DFT results

Compound & Symmetry & Case & Functional & Remark & Result & measured \\
\hline
W2V2S5Te3 & Cm & +2.4% biaxial strain in the (100) plane, other dimensions held & r2SCAN+D3(BJ) & - & density of states within about 0.4 eV of the Fermi energy 0.399 states/eV per atom; strain energy E_s 14.97 meV atom⁻¹; avg. in-plane stress (+ = tension) 4.772 GPa & - \\
Ge3Si5 & P3m1 & -2% biaxial strain in the (0001) plane & Tersoff (force field) & - & mean atomic volume 20.3 Å³ per atom & - \\
Al2LiPd & Fm-3m & - & WC & - & heat of formation -0.62 eV/atom & - \\
InB3P2Sb2 & Pm & - & MACE-MPA-0 (machine-learned potential) & - & lowest Γ-point phonon frequency excluding acoustic modes (imaginary reported as negative) 51.30 cm⁻¹ & - \\
Al8Co2FePt & P4/mmm & under 4 GPa & DFT (PBEsol) & - & mean atomic volume 14.9 Å³ per atom & - \\
cubic BaO3Zr & - & initial space group P4mm & DFT (r2SCAN) & doubtful: it includes the strain energy of another functional's geometry & heat of formation -3.60 eV/atom & formation enthalpy -1779.5 kJ/mol (298 K) \\
WSnTe4 & - & sheet & DFT (PBE) & - & electron work function 4.70 eV & - \\
GaS & - & 2D sheet, biaxial strain ε_∥ = +3% & DFT-LDA & - & CBM depth below vacuum 4.77 eV & - \\